1. GaTiVO₆ (space group #102): r²SCAN mean electron mass 2.70 m_e